When orthorhombic Li2HPO4 (No. 62) is calculated with DFT-HSE06, the theoretical least direct gap is 7.20 eV.
We ran r2SCAN+rVV10 on orthorhombic BiCa4Se2Br (No. 65) and found that its density is 4.39 g/cm³, its energy above competing phases is 97 meV/atom and its cohesive energy is 4.14 eV/atom.
We ran DFT-r2SCAN on hexagonal Ir3Sc3SiP2 (No. 189) and found that its energy of formation is -1.36 eV/atom.
We ran r2SCAN+rVV10 on α-quartz BeF2 (P3121) and found that its static permittivity is 3.5.
When orthorhombic TiP2 (No. 62) is calculated with DFT-r2SCAN, the energy of formation is -0.88 eV/atom.
When rhombohedral Sr2PH (No. 166) is calculated with r2SCAN+rVV10, the theoretical least direct gap is 1.73 eV.
When NbRh2B2 (P4/mbm) is calculated with DFT-r2SCAN, the volume is 11.5 Å³/atom.
We ran DFT-PBEsol on tetragonal CuYLu2 (No. 123) and found that its volume is 24.0 Å³/atom.
We ran DFT-r2SCAN on orthorhombic PtCa2Sr (No. 63) and found that its theoretical band gap is 0.00 eV.
When triclinic Ge2P2S6 (No. 2) is calculated with r2SCAN+rVV10, the volume is 22.3 Å³/atom.
We ran DFT-PBEsol on hexagonal AlPtZr (No. 189) and found that its coherence length without defects is 114 nm, its product of λ and the phonons' mean square energy is 134 meV², its spread of the superconducting gap over the Fermi surface is 82 %, its London penetration depth without defects is 81 nm and its logarithmic mean energy of the phonons that couple is 10.3 meV.
We ran r2SCAN, of the electrons alone, at long wavelengths on Na2SO4·H2O (P21) and found that its refractive index is 1.402 and its birefringence is 0.026.
We ran DFT-r2SCAN on orthorhombic BiK2H (No. 63) and found that its energy of formation is -0.36 eV/atom.
We ran r2SCAN+rVV10 on monoclinic NaTiO5P (No. 9) and found that its density is 3.40 g/cm³, its energy above competing phases is -26 meV/atom and its cohesive energy is 5.83 eV/atom.
We ran DFT-HSE06 on rhombohedral ordered CuBr0.5Cl0.5 (No. 166) and found that its theoretical least direct gap is 2.05 eV.
We ran DFT-r2SCAN on half-Heusler IrZrSb and found that its energy of formation is -1.11 eV/atom.